Computed values

formula; case; functional; remark; overall reaction energy per atom removed [eV]
HfF₄ (100) surface; reaction Hf* + 4 F* + 3 iPrOH(g) → Hf vacancy + HfF(OiPr)3(g) + 3 HF(g) at a top Hf atom (originally bonded to 6 F), 1.52 nm² surface cell; RPBE//r²SCAN+rVV10; r2SCAN+rVV10 missed its lab check on which materials etch; 2.36